Computed values

* clean (0001) surface of hexagonal La2O3, Si atom (in Cl2HSi; bonded to H and 2 Cl, and to O of the surface) of reacted SiHCl3 (split into Cl2HSi (on La and O) and Cl (on La)), at a coverage of 0.83/nm²: r2SCAN ΔSCF on r2SCAN+rVV10 geometries (remark: its lab check passed, but had no case like this; other products may be lower; a little less sure, as it converged slowly) core-level Si 2p3/2 binding energy (from the vacuum level of the adsorbate-free surface, calibrated to one measured line) 107.30 eV
* diamond-cubic germanium, S–B defect pair (SGe–BGe), at the measured lattice, charge 0, spin 1/2, about Cs symmetry, nucleus: S with 1 B at 2.01 Å and 2 Ge at 2.46 Å, part of the defect, 2.96 Å from the atom with the most spin: DD-PBE0 on HSE06 geometries (remark: the isotropic part lacks core polarization) isotropic ³³S hyperfine coupling a 119 MHz, axial ³³S hyperfine coupling b (A∥ = a + 2b) 8.57 MHz
* Pd impurity at the Σ7 (21-30)[0001] symmetric tilt grain boundary in hexagonal close-packed Ru, A = 0.61 nm² per solute: r2SCAN (remark: this method missed its lab check) segregation energy from a substitutional site in bulk Ru (negative if bound) (most stable site) -0.82 eV
* a C dangling bond (backed by three C, a C on a Si site of the top layer) with added SH near the interface of SiO2 on the polar faces of 4H-SiC (model 4), 1.1 Å into the 4H-SiC from interface 1, the Si face, (0001), of 4H-SiC against SiO2: r2SCAN (remark: one site in one model; the site was built around H, so may be tight; a lower structure may be missing; its depth differs with its charge; not checked against measurements) passivation reaction energy (negative if exothermic) exchanging atoms with orthorhombic S8 and H2 molecules (Fermi level at mid-gap of 4H-SiC) -0.43 eV, passivation reaction energy (negative if exothermic) from H2S, releasing 1/2 H2 (Fermi level at mid-gap of 4H-SiC) -0.15 eV
* non-crystalline In-Ga oxide of metal composition In:Ga = 1:5, Ga atom (bonded to 4 O at 1.84 to 1.88 Å) (the lower in coupling of 2 such), defect-free, melt-quenched sample 6: r2SCAN with semicore states (remark: such values missed their lab check; a learned potential made the glass) quadrupole coupling C_Q of ⁷¹Ga 10.6 MHz
* the reactant complex of the gas-phase addition W((CH3)3CN)2(N(CH3)2)2 + SiH2Cl2 → W(SiH2ClNC(CH3)3)((CH3)3CN)(N(CH3)2)2Cl, singlet: ωB97X-D3(BJ) Si-Cl distance (bond that the reaction breaks) 2.12 Å, Si-Cl Mayer bond order (bond that the reaction breaks) 0.92, W-Cl distance (bond that the reaction forms) 2.95 Å, W-Cl Mayer bond order (bond that the reaction forms) 0.24, Si-N distance (bond that the reaction forms) 3.52 Å, Si-N Mayer bond order (bond that the reaction forms) 0.00
* CoF2(110), reaction Co* + 2 F* + SiCl4(g) → Co vacancy + CoFCl(g) + SiFCl3(g) at a top Co atom (originally bonded to 5 F), 1.25 nm² cell: HSE06-D3(BJ)//r2SCAN+rVV10 (remark: r2SCAN+rVV10 missed its lab check on which materials etch) overall reaction energy per atom removed 3.24 eV
* beta-Ga2O3 (C2/m), Cl on O's site next to Li on Ga's site, charge +1, spin 1, on the Ga site with 4 O at a mean 1.84 Å and the O site with 3 Ga at a mean 1.91 Å, about Cs symmetry, nucleus: Ga with 4 O at 1.83 to 1.86 Å, 3.19 Å from the atom with the most spin, mean of 2 alike: PBEsol on HSE06 geometries quadrupole coupling eQVzz/h of ⁶⁹Ga 18.0 MHz, net spin on the atom (in its Voronoi cell) -0.002 electrons
* HfO2 in the antipolar Pbca structure, dual-substituted on the cation sublattice with 6.25% Al and 6.25% Nb, on a (001) polar-phase template at 0% epitaxial strain, in its own energetically favored orientation, one Hf28Al2Nb2O64 quasirandom configuration: LDA (remark: not checked against measurements) shortest edge of the pseudocubic cell 4.941 Å, middle edge of the pseudocubic cell 4.958 Å, longest edge of the pseudocubic cell 5.179 Å
* clean (110) surface of GaP, neutral Te atom on P's site, 1.25 nm² slab cell: HSE06-D3(BJ)//r2SCAN+rVV10 (remark: r2SCAN+rVV10 missed its lab check; its electronic state is in doubt; may include the trapping of the dopant's carrier) segregation energy from the sixth atomic layer to the top atomic layer (negative if favourable) -1.36 eV, segregation energy from the sixth atomic layer to the second atomic layer (negative if favourable) -0.40 eV, segregation energy from the sixth atomic layer to the third atomic layer (negative if favourable) -0.44 eV, segregation energy from the sixth atomic layer to the fourth atomic layer (negative if favourable) -0.25 eV
* β-Si3N4(0001) with 6.0 NH2 and 6.0 NH per nm², C atom (in C6H18N3Ti; bonded to 3 H and N; one of 6 alike) of the adsorbed product of the step N-H* + Ti(NMe2)4 → N-Ti(NMe2)3* + HNMe2, coverage 0.67 per nm²: HSE06 ΔSCF on r2SCAN+rVV10 geometries (remark: not checked against measurements; the product may have lower forms) core-level C 1s binding-energy shift (relative to C bonded to 3 H and N in gaseous Ti(NMe2)4, a mean over 8 such atoms) -0.90 eV
* hydroxylated monoclinic HfO2(-111), with 2.3 terminal OH, 2.3 bridging OH and 2.3 H2O per nm², one impact of a neutral 25 eV Ar atom, incident along the normal, aimed at a point 0.1 Å from the highest Hf atom, on a line that passes 1.78 Å from O 1.0 Å below the top and 0.10 Å from Hf 2.1 Å below the top, slab at 0 K, depths below the host's highest atom, negative above it: r2SCAN molecular dynamics (remark: the total energy wasn't well conserved; one trajectory, not a mean) kinetic energy of the projectile (at 1.2 fs) 25.03 eV, kinetic energy of the projectile (at 7.1 fs) 25.04 eV, kinetic energy of the projectile (at 13 fs) 24.83 eV, kinetic energy of the projectile (at 18.9 fs) 23.59 eV, kinetic energy of the projectile (at 26.2 fs) 13.04 eV, kinetic energy of the projectile (at 30.3 fs) 1.35 eV
* gaseous CuCp(NH3), name: ammine(cyclopentadienyl)copper: CCSD(T)//ωB97X-D3(BJ) (remark: not checked against measurements) vertical ionization energy 6.96 eV, adiabatic ionization energy 6.84 eV
* elemental silicon-I, S at a substitutional site (SSi), neutral defects at 1e20 cm⁻³: HSE06 (partly with r2SCAN force constants) + T-matrix and Boltzmann transport (remark: the same calculation in r2SCAN missed its lab check; rough, as its electronic state depends on the k-points; the force constants are rough) reduction of the lattice thermal conductivity at 300 K 65 %, added thermal resistivity at 300 K 11 m K/kW
* ZrSi2 (zirconium disilicide) (Cmcm), free-standing [001] NW (diameter 1.32 nm), wire stoichiometry Zr10Si20, 30 atoms in the 1D unit cell, temperature 300 K, axial current flow: PBEsol on rescaled r2SCAN geometries (remark: not checked against measurements) ballistic conductance 4.82 G₀, ballistic conductance per cross-sectional area 0.277 ×10¹⁵ S/m², ratio to the bulk's ballistic conductance per area 0.733, ratio to the bulk's conductivity (at the same constant relaxation time) 0.423
* MgZn7Se8 (F-43m), P on Zn's site, an ordered alloy, on the 24g site with 4 Se neighbours at a mean 2.46 Å: DD-RSH-CAM highest stable charge 3 e, lowest stable charge -1 e
* amorphous In-Zn oxide (In:Zn = 2:1), O atom (bonded to 2 In and 2 Zn; 3.16 Å from the defect) at interstitial H (charge -1; as H on metal; nearest metals Zn at 1.6 Å, Zn at 1.7 Å, In at 2.9 Å, In at 3.3 Å and Zn at 3.6 Å): LAK on r2SCAN geometries (remark: such values missed their lab check; a learned potential made the glass; usually not the lowest form at this charge; includes a lasting rearrangement of the glass; the sign means little, as η is near 1) quadrupole coupling C_Q of ¹⁷O -2.88 MHz
* the aqueous conversion of [AsO2(C3H2O4)(OH)]²⁻ (tetrahedral, singlet, ligand bound by 1 carboxyl O) to [As(C3H2O4)(OH)5]²⁻ (octahedral, singlet, ligand bound by 1 carboxyl O), balanced by liquid water; ligand, in any protonation state: malonate: PBE0-D3(BJ)/SMD//B3LYP-D4 with no outer waters (remark: not checked against measurements) standard Gibbs energy change at 25 °C 23.5 kJ/mol
* BaF2(111), reaction Ba* + 2 F* + 2 CH3OH(g) → Ba vacancy + Ba(OCH3)2(g) + 2 HF(g) at a top Ba atom (originally bonded to 7 F), 1.48 nm² cell: HSE06-D3(BJ)//r2SCAN+rVV10 (remark: r2SCAN+rVV10 missed its lab check on which materials etch) overall reaction energy per atom removed 7.31 eV
* protonolysis reaction In(CH3O)Cl2(g) + CH3OH(g) → In(CH3O)2Cl(g) + HCl(g): ωB97X-D3(BJ) reaction entropy at 298 K and 1 bar -16.1 J/(mol K), zero-point contribution to the reaction enthalpy -11.6 kJ/mol
* an extra Cr atom in hydrogenated amorphous silicon nitride (SiN:H) with 20% H, charge 0, mean over cells: PBEsol on r2SCAN geometries (remark: not checked against measurements; the glass is a bond-switching model; a lower path may be missing; the guest binds to a flaw of the glass in some cells) barrier to migrate 10 Å from its lowest site 2.51 eV
* a free-standing (100) film of 8 cation layers cut from rock salt (Fm-3m) ZnO, 2×2 cell, with 2 H2O taken up on each face per 36 Å² cell: r2SCAN on r2SCAN+rVV10 geometries (remark: not checked against measurements; sensitive to the arrangement of H) magnitude of the difference between its faces' vacuum levels 0.02 eV
* (101) surface of α-cristobalite SiO2 with 4.9 Q³ silanols/nm², band of the O-H stretch of weakly hydrogen-bonded OH bonded to Si (the lower in wavenumber of 2 such; one mode per cell) at the reacting site before the step O-HfBr3* + H → O-HfBr2* + HBr (earlier: HfBr4 binds at O-H and loses Br as HBr), lateral cell size 1.6 nm²: PBEsol (remark: not checked against measurements) infrared intensity (per cell, field normal to the surface) 140 km/mol
* reaction RhO(MeCp)* → Rh(MeCp)* + O* on Rh(100): RPBE//rev-vdW-DF2 (remark: this method puts whole depositions too far uphill; a bond is so stretched that an adsorbate may be little more than its pieces; a ligand is bound by another atom than usual; an adsorbate's ring lies on the surface, and has nearly left its metal) reaction energy (each species adsorbed separately) -0.08 eV
* non-crystalline Ga-Zn oxide of metal composition Ga:Zn = 1:1, Zn atom (neighbours O at 1.94, 1.95 and 2.15 Å; H at 1.62 Å; nearest metal Zn at 2.78 Å; 1.62 Å from the defect) at an O vacancy with one H 2.2 Å away (charge -1; as H on metal; the missing O was bonded to 2 Ga and 2 Zn; the metals nearest to the vacant site are Ga at 1.4 Å, Ga at 1.6 Å, Zn at 2.1 Å, Zn at 2.6 Å and Zn at 2.7 Å): r2SCAN (remark: not checked against measurements; a learned potential made the glass; metals trap two of the electrons; without the cell's charged background, about 0.2 eV higher per unit of positive charge; with the core hole its sign may differ) initial-state Zn 1s binding-energy shift (relative to its element's mean in the defect-free film) 0.36 eV, initial-state Zn 1s binding-energy shift (relative to the same atom without the defect) 0.49 eV
* second intermediate (Int2) for HF2⁻ attack on MoO2(OH)-OMoO2OH (a cluster representing MoO3) leading to Mo–O bond rupture in water, 6 further explicit waters, etchant at 1 mol/L, a path on which the metal first binds the new group; at this point: with the bond whole and a new group other than water on the metal: B3LYP-D4/C-PCM Mo-O distance (bond to the leaving group) 1.913 Å
* W–O bond scission in WO2(OH)-OWO2OH, a molecular model of WO3, via acidic hydrolysis with H3O⁺ in water, 1 extra explicit H2O, etchant concentration 1 mol/L, hydrolytic mechanism: PBE0-D3(BJ)/SMD//B3LYP-D4 (remark: this method missed its lab check; rough, as its top isn't a saddle; the metal has fewer neighbors than in many solids, so may react far more easily than its film; the metal may hold too few waters; with so few waters the barrier may be far off; ωB97M-V's barriers on metals are below measured ones; forms with a further bridge, which can be much lower, were left out) Gibbs energy barrier at 25 °C (largest rise from the reactants or any minimum reached first) 53.9 kJ/mol, log10 of the Eyring rate per bond in s⁻¹ (25 °C, 1 mol/L of etchant) 3.3
* NbAs (niobium monoarsenide) (I41md), freestanding (100) thin film (t = 0.69 nm), 4 layers of atoms, upper face decorated with ordered chlorine adatoms at an areal density of 2.4 nm⁻²: RPBE on rescaled r2SCAN geometries (remark: a slightly lower magnetic state may exist) density of states at the Fermi level (per atom of the conductor) 0.727 states/(eV atom)
* dangling bond on a C atom bonded to three C, near the interface of SiO2 on diamond(111), 0.7 Å into the diamond from interface 1, total charge 0, reaction: C• + H2 → C-H + H: HISS (remark: one path at one site in one model; not checked against measurements) energy of the initial state relative to the neutral dangling bond alone and H2 in the gas 0.08 eV, energy of the transition state relative to the neutral dangling bond alone and H2 in the gas 0.69 eV, energy of the final state relative to the neutral dangling bond alone and H2 in the gas 0.03 eV, reaction energy from separated reactants to separated products -0.03 eV
* amorphous InGaZnO_x (In/Ga/Zn molar ratio 5/1/6), In atom (neighbours O at 2.10, 2.15, 2.16, 2.19 and 2.20 Å; nearest metal Zn at 2.99 Å; 2.3 Å from the defect) at an O vacancy with one H 3.5 Å away (charge 0; as H on metal; the missing O was bonded to 3 In; the metals nearest to the vacant site are In at 2.0 Å, In at 2.3 Å, In at 2.5 Å, In at 2.8 Å and Zn at 3.4 Å): r2SCAN (remark: not checked against measurements; a learned potential made the glass; it may ionize in a larger cell; this method's Ga and In couplings were 30 to 70% too small in two measured radicals; the isotropic part lacks core polarization; this form is never the stable one in HSE06) isotropic ¹¹⁵In hyperfine coupling 101 MHz, principal ¹¹⁵In hyperfine value (smallest in size) 92.0 MHz, principal ¹¹⁵In hyperfine value (middle in size) 93.0 MHz, principal ¹¹⁵In hyperfine value (largest in size) 118 MHz
* reaction Al(CH3)3* → Al(CH3)2* + CH3* on Al-terminated RuAl(100) precovered with 2.5 (EtCp) per nm², simulation cell of 1.61 nm² in the surface plane: r2SCAN+rVV10//rev-vdW-DF2 (remark: the same calculation in rev-vdW-DF2 missed its lab check on clean surfaces' barriers; the barrier may be far too high, as the path may not begin at the reactant's lowest pose; the saddle has no imaginary mode on a rigid slab; the layer rearranges into a higher form than its reference, and a lower one may exist; the search may have missed a lower arrangement of the layer; it binds differently on the clean surface; the clean surface's cell may differ in width) energy of the transition state less that on the clean surface, both relative to the gas 0.60 eV
* elementary step SiH3N(CH3)2* → SiH2N(CH3)2* + H* on the Si termination of TaSi2(10-12) at 7.9 nm⁻² Br precoverage, simulation cell of 1.53 nm² in the surface plane: RPBE//rev-vdW-DF2 (remark: the layer has a lower arrangement that the search missed; the surface itself rearranges; the layer rearranges into a higher form than its reference, and a lower one may exist; may include a further rebuilding of the surface) energy of the transition state relative to the gas-phase reactant 2.44 eV